DFT results

| formula | case | functional | remark | intensity-weighted centroid of the harmonic frequencies [1/cm] |
|---|---|---|---|---|
| amorphous SiO2 with 4.1 OH per nm² | band of the Si-O stretch of OH bonded to Si (mixed with the motion of the slab's own bonds; 4 modes per cell) at the reacting site before the step O-H* + SiMe3(NC4H8) → O-SiMe2(NC4H8)* + CH4, 1.5 nm² cell | GGA-PBEsol | such values missed their lab check in r2SCAN+rVV10; one small patch, and a learned potential made the glass | 960 |